First-principles data

compound	space group	functional	result
TiAu6Al2	Fmmm	r2SCAN	principal EFG component V<sub>zz</sub> at the Ti site -2.02 ×10²¹ V/m²; Ti quadrupolar asymmetry parameter η<sub>Q</sub> 0.24; magnitude of the Ti quadrupole coupling constant 12.0 MHz; highest NQR transition frequency for Ti 2.57 MHz; principal EFG component V<sub>zz</sub> at the Al site 0.61 ×10²¹ V/m²; Al quadrupolar asymmetry parameter η<sub>Q</sub> 0.67
Y2CdGe2	P4/mbm	r2SCAN	principal EFG component V<sub>zz</sub> at the Y site 3.54 ×10²¹ V/m²; Y quadrupolar asymmetry parameter η<sub>Q</sub> 0.94; principal EFG component V<sub>zz</sub> at the Cd site -3.73 ×10²¹ V/m²; Cd quadrupolar asymmetry parameter η<sub>Q</sub> 0.00; principal EFG component V<sub>zz</sub> at the Ge site -11.4 ×10²¹ V/m²; Ge quadrupolar asymmetry parameter η<sub>Q</sub> 0.38
Na2Ir(OH)6	P-1	r²SCAN+rVV10	principal EFG component V<sub>zz</sub> at the Na site 0.53 ×10²¹ V/m²; Na quadrupolar asymmetry parameter η<sub>Q</sub> 0.19; magnitude of the Na quadrupole coupling constant 1.34 MHz; highest NQR transition frequency for Na 0.674 MHz
RbTlGeSe2S	C2/m	r²SCAN+rVV10	principal EFG component V<sub>zz</sub> at the Ge site 6.12 ×10²¹ V/m²; Ge quadrupolar asymmetry parameter η<sub>Q</sub> 0.87; magnitude of the Ge quadrupole coupling constant 29.0 MHz; highest NQR transition frequency for Ge 4.53 MHz; principal EFG component V<sub>zz</sub> at the S site -14.4 ×10²¹ V/m²; S quadrupolar asymmetry parameter η<sub>Q</sub> 0.60
orthorhombic RbBa<sub>2</sub>NpS<sub>5</sub>	Immm	r²SCAN+rVV10	principal EFG component V<sub>zz</sub> at the Rb site 3.43 ×10²¹ V/m²; Rb quadrupolar asymmetry parameter η<sub>Q</sub> 0.24; magnitude of the Rb quadrupole coupling constant 11.1 MHz; highest NQR transition frequency for Rb 5.59 MHz; principal EFG component V<sub>zz</sub> at the Ba site -6.80 ×10²¹ V/m²; Ba quadrupolar asymmetry parameter η<sub>Q</sub> 0.27
BiSbSe3	Pnma	r²SCAN+rVV10	principal EFG component V<sub>zz</sub> at the Bi site 5.43 ×10²¹ V/m²; Bi quadrupolar asymmetry parameter η<sub>Q</sub> 0.50; magnitude of the Bi quadrupole coupling constant 55.4 MHz; highest NQR transition frequency for Bi 9.05 MHz; principal EFG component V<sub>zz</sub> at the Sb site -14.6 ×10²¹ V/m²; Sb quadrupolar asymmetry parameter η<sub>Q</sub> 0.13
monoclinic Y<sub>2</sub>OTe<sub>2</sub>	C2/m	r²SCAN+rVV10	principal EFG component V<sub>zz</sub> at the O site 0.22 ×10²¹ V/m²; O quadrupolar asymmetry parameter η<sub>Q</sub> 0.55; magnitude of the O quadrupole coupling constant 0.139 MHz; highest NQR transition frequency for O 0.040 MHz
tetragonal Ta<sub>6</sub>VMo	I4/mmm	r2SCAN	principal EFG component V<sub>zz</sub> at the V site 0.63 ×10²¹ V/m²; V quadrupolar asymmetry parameter η<sub>Q</sub> 0.25; magnitude of the V quadrupole coupling constant 0.794 MHz; highest NQR transition frequency for V 0.169 MHz; principal EFG component V<sub>zz</sub> at the Mo site -1.98 ×10²¹ V/m²; Mo quadrupolar asymmetry parameter η<sub>Q</sub> 0.04
monoclinic Ag<sub>2</sub>Te<sub>3</sub>Se<sub>4</sub>	C2/c	r²SCAN+rVV10	principal EFG component V<sub>zz</sub> at the Ag site -2.27 ×10²¹ V/m²; Ag quadrupolar asymmetry parameter η<sub>Q</sub> 0.53
La3Al4Sn2	P-62m	r2SCAN	principal EFG component V<sub>zz</sub> at the La site 7.65 ×10²¹ V/m²; La quadrupolar asymmetry parameter η<sub>Q</sub> 0.37; magnitude of the La quadrupole coupling constant 38.1 MHz; highest NQR transition frequency for La 8.05 MHz; principal EFG component V<sub>zz</sub> at the Sn site -17.9 ×10²¹ V/m²; Sn quadrupolar asymmetry parameter η<sub>Q</sub> 0.00
monoclinic BiCd(BF<sub>4</sub>)F<sub>6</sub>	P2<sub>1</sub>/c	r2SCAN	principal EFG component V<sub>zz</sub> at the B site 0.108 ×10²¹ V/m²; B quadrupolar asymmetry parameter η<sub>Q</sub> 0.27; magnitude of the B quadrupole coupling constant 0.106 MHz; highest NQR transition frequency for B 0.054 MHz
orthorhombic MnF<sub>4</sub>	Pnma	r²SCAN+U+rVV10	principal EFG component V<sub>zz</sub> at the Mn site 7.79 ×10²¹ V/m²; Mn quadrupolar asymmetry parameter η<sub>Q</sub> 0.28; magnitude of the Mn quadrupole coupling constant 62.2 MHz; highest NQR transition frequency for Mn 18.4 MHz